First-principles data

| Crystal | System | Functional | Result |
|---|---|---|---|
| α-AlF3(11-20) | ligand transfer F* + Sn(acac)2 → acac* + SnF(acac), which hands acac to a top Al atom (originally bonded to 5 F), 1.39 nm² cell | r²SCAN+rVV10 | length of the new O-Al bond in the product 1.80 Å |
| clean 2×2-reconstructed AlN(0001) with aluminum adatoms | reaction H2O(g) → OH* + H* (dissociative adsorption; OH goes to the Al rest atom and H to the Al adatom) at an adatom and the nearest rest atom (bare Al and bare Al), simulation box cross-sectional area: 1.00 nm2 | r²SCAN+rVV10 | length of the new O-Al bond in the product 1.72 Å; length of the new H-Al bond in the product 1.76 Å |